Simulation summary

| formula | symmetry | method | electron effective mass [m₀] |
|---|---|---|---|
| Y3LuC3 | Cc | DFT-r2SCAN | 0.23 |